First-principles data

We ran PBEsol on L21 NdCu₂In(1 1 0) (4.7 Å slab) and found that its net magnetic moment is 0.96 μB per atom.
We ran r²SCAN+SOC on Pb substituting for Ga in Zr2GaSb3 (P-4m2) (1 in 4) and found that its density of states within about 0.4 eV of the Fermi level is 0.348 states/eV per atom.
We ran r2SCAN on the P_{S} defect (site 1 of 2) in Ag₂Ga₂S₃Te (C2) (on 1 of 12 sublattice sites) and found that its lattice constant a is 12.29 Å, its lattice constant b is 5.735 Å, its lattice constant c is 6.004 Å, its mean distance from the doped site to its 4 nearest neighbours is 2.371 Å and its change in volume per atom is -0.053 %.
We ran r2SCAN on Fe₂CoNi₄(112̄0) (R3m) (6.2 Å slab) and found that its surface energy is 2.39 J/m².
We ran PBEsol on MnNiP(1 0 0) (P4/nmm) (8.4 Å slab) and found that its density of states within about 0.2 eV of the Fermi level is 0.697 states/eV per atom, its spin polarisation near the Fermi level is -32.34 % and its largest spin moment on one atom is 2.548 μB.
In the lab, Ti0.7Nb0.3 (alloy, β (bcc), Im-3m) shows a bulk modulus of 118.7 GPa (single crystal, from single-crystal elastic constants). When Ti₇Nb₃ (C2/m) is calculated with PBEsol, the bulk modulus is 129 GPa.
We ran PBEsol on Co₆Pd(112̄0) (R3̄m) (6.3 Å slab) and found that its density of states within about 0.2 eV of the Fermi level is 1.123 states/eV per atom, its spin polarisation near the Fermi level is -73.47 % and its largest spin moment on one atom is 1.946 μB.
We ran PBEsol on Hf₄CN (Cmmm) and found that its formation energy is -1.04 eV per atom.
We ran HSE06 on In₂TiF₆(0 1 0) (C2/m) (3.8 Å slab) and found that its calculated smallest direct gap is 3.707 eV.
When the neutral V_{Sc} defect in K₂Sc₂Bi₂Se (I4/mmm) (35-site supercell) is calculated with HLE17 (remark: doubtful: the cell, or its vacuum, may be too small for this result), the density of states within about 0.4 eV of the Fermi level is 0.315 states/eV per atom.
When LaNiCu₂(0 0 1) (P1̄) (12.0 Å slab) is calculated with r2SCAN, the surface energy is 1.21 J/m².
We ran HSE06 on La₄InTe₃(1 0 0) (I4/mmm) (12.8 Å slab) and found that its calculated band gap is 0.00 eV.
When the neutral V_{Si} defect (site 1 of 2) in W₂TiSi₂C₅ (P3m1) (pure-element reservoirs, 40-atom supercell) is calculated with r2SCAN, the formation energy is 4.48 eV.
We ran HSE06 on Ga3Al10Zn2P6As9 (P1) (close pair) and found that its calculated widest gap near the Fermi level is 1.871 eV and its calculated gap between filled and empty levels is 0.000 eV.
When HoNiGe₂(0 0 1) (Cmcm) (4.1 Å slab) is calculated with PBEsol, the density of states within about 0.2 eV of the Fermi level is 1.652 states/eV per atom, the spin polarisation near the Fermi level is -43.93 % and the largest spin moment on one atom is 3.575 μB.
We ran r2SCAN on Y3Rh2Ag (P4/mmm) and found that its calculated band gap is 0.00 eV.
We ran PBEsol on CaAg₄P₂(0 0 1) (P4₂/mnm) (6.1 Å slab) and found that its calculated band gap is 0.00 eV.
We ran vdW-DF-C09 on the (101) surface of CaTaIr (P4/nmm) (7.5 Å film) (remark: doubtful: it includes the strain energy of another functional's geometry) and found that its surface energy is 1.91 J/m².
When a 2D slab of PbMn₂Br₆ (C2/m) (1L nanosheet) is calculated with LDA (remark: doubtful), the hole mass (harmonic mean over directions) is 0.786 m_e.
We ran PBEsol on CrRh₅(0 1 0) (Cmmm) (16.8 Å slab) and found that its density of states within about 0.2 eV of the Fermi level is 1.116 states/eV per atom, its spin polarisation near the Fermi level is 18.90 % and its largest spin moment on one atom is 1.265 μB.
We ran r2SCAN on YbAg₂Si₂ (I4/mmm) and found that its lattice constant a is 4.168 Å, its lattice constant c is 10.66 Å, its density is 7.981 g/cm³, its mean distance to the nearest neighbour is 2.574 Å and its shortest distance between two atoms is 2.271 Å.
We ran r2SCAN on IrCo₂Ni₂Al₅(1 1 0) (P4mm) (4.1 Å slab) and found that its work function is 4.79 eV.
When UPtIn(101̄0) (P6̄2m) (18.9 Å slab) is calculated with LDA, the density of states within about 0.2 eV of the Fermi level is 2.518 states/eV per atom, the spin polarisation near the Fermi level is 75.06 % and the largest spin moment on one atom is 2.180 μB.
When the (001) surface of CaCu4P2 (P42/mnm) (3.7 Å film) is calculated with HSE06 (remark: doubtful: this k-mesh is coarse for a metal), the ionization potential is 4.38 eV.
When W substituting for Cd in chalcopyrite CdSnAs2 (I-42d) (1 in 8) is calculated with MACE-MPA-0 (machine-learned potential), the substitution energy is 2.69 eV.
We ran OFR2 on Mg₂Sc₂Au₃Zn (P4̄m2) and found that its density of states within about 0.4 eV of the Fermi level is 0.490 states/eV per atom.
We ran PBEsol on the neutral V_{In} defect (6-fold site) in In₃Sn₃Se₈ (R3̄m) (pure-element reservoirs, 28-atom supercell) and found that its formation energy is 1.44 eV.
We ran r²SCAN+D3(BJ) on the Cl_{S} defect (site 3 of 5) in Hf₃S₅Te (P3m1) (on 1 of 20 sublattice sites) and found that its substitution energy is 0.19 eV.
We ran PBEsol+DMFT on Ni substituting for Pd in Co3PdN (Pm-3m) (1 in 8) and found that its largest lasting moment of a d shell in the paramagnet is 1.073 μB and its largest instantaneous moment of a d shell is 1.690 μB.
We ran HSE06 on Cs₂K₂OsO₄ (C2/m) and found that its calculated gap between filled and empty levels is 1.979 eV and its largest spin moment on one atom is 1.001 μB.
We ran PBEsol on TiW2NbO8 (Cmm2) and found that its volume is 11.0 Å³ per atom.
When a 2D slab of ZrGeSSe₃ (Cmc2₁) (1L nanosheet) is calculated with rev-vdW-DF2 (remark: doubtful: it includes the strain energy of another functional's geometry), the formation energy is -0.78 eV per atom.